Q: What does WC give for WMnSrBaO6 (space group F-43m) (remark: doubtful: it includes the strain energy of another functional's geometry)?
A: The E_mix (ref. Ba2MnWO6 and Sr2MnWO6, both Fm-3m) is 4.917 meV/atom.